First-principles data

1. CrW3O12 in P4/mmm: SevenNet-l3i5 (machine-learned potential) shear modulus (Hill average) 92.98 GPa, Young's modulus (Hill average) 233.4 GPa, elastic constant C11 430.1 GPa, elastic constant C12 -11.58 GPa, elastic constant C13 24.41 GPa, elastic constant C33 505.0 GPa